Calculated properties

Formula, Symmetry, System, Theory, Remark, Result
Cu3TiTe3Se, R3m, "P substituting for Te, 1 out of 12", HSE06, "doubtful: the cells may differ in a second way, such as a distortion that only some of them made, so their differences needn't come from the stated change", mean density of states in a window of roughly ±0.4 eV centred on E_F 0.394 states/eV per atom
PtNbSi, Pnma, "Hf substituting for Nb, 1 out of 8", vdW-DF2, -, mean density of states in a window of roughly ±0.4 eV centred on E_F 0.601 states/eV per atom
Pd4FeTi, Cmmm, "neutral vacancy on the Pd sublattice (site 1 of 2), 36-atom supercell", r²SCAN, doubtful, mean density of states in a window of roughly ±0.4 eV centred on E_F 0.640 states/eV per atom; degree of spin polarisation around E_F -43.18 %; total spin magnetic moment of the cell 17.49 μB; largest local spin magnetic moment μ_spin 3.167 μB
Zr6CuBi2, P31m, "As substituting for Bi, 1 in 6", r2SCAN+SOC, -, mean density of states in a window of roughly ±0.4 eV centred on E_F 0.760 states/eV per atom
Ti7HfN8, C2/m, "vanadium substituting for Ti (site 4 of 4), 1 out of 21", PBEsol, -, mean density of states in a window of roughly ±0.4 eV centred on E_F 0.421 states/eV per atom
PtSeTe, P3m1, -, r²SCAN, -, mean density of states in a window of roughly ±0.4 eV centred on E_F 0.340 states/eV per atom
InFe7N2, Fm-3m, -, r²SCAN, -, mean density of states in a window of roughly ±0.4 eV centred on E_F 0.663 states/eV per atom; degree of spin polarisation around E_F -75.04 %; VRH shear modulus G 79.93 GPa; Hill-averaged Young's modulus 210.5 GPa; C11 321.1 GPa; C12 126.8 GPa
RhPd2In4, I4/mmm, "neutral Pd-on-Rh antisite, 28-atom cell", PBEsol, -, mean density of states in a window of roughly ±0.4 eV centred on E_F 0.449 states/eV per atom
Ti2NbSr3O9, P-3m1, "S substituting for O (next to 2 Ti), 1 out of 27", HSE06, -, mean density of states in a window of roughly ±0.4 eV centred on E_F 0.170 states/eV per atom
Sn2LaBa3O9, P-3m1, "In substituting for Sn, 1 out of 4", PBEsol, -, mean density of states in a window of roughly ±0.4 eV centred on E_F 0.673 states/eV per atom
V10Si6C, P-31m, "neutral C antisite on the Si site, 34-atom supercell", BEEF-vdW, -, mean density of states in a window of roughly ±0.4 eV centred on E_F 0.704 states/eV per atom
Cu8YMg3, Cm, "Ni substituting for Cu (site 1 of 4), 1 out of 24", HSE12, -, mean density of states in a window of roughly ±0.4 eV centred on E_F 0.363 states/eV per atom